Simulation summary

Crystal; Case; Theory; Remark; C_Q(¹⁷O) [MHz]
amorphous phase of In-Ga-Zn-O with 2:1:3 cation stoichiometry; "O atom (bonded to 1 In and 3 Zn; 2.52 Å from the defect) at interstitial H (charge -1; as H on metal; nearest metals Zn at 1.6 Å, Zn at 1.7 Å, In at 2.9 Å, In at 3.1 Å and Zn at 3.3 Å)"; HSE06 on r2SCAN geometries; "such values missed their lab check; a learned potential made the glass; usually not the lowest form at this charge"; -3.14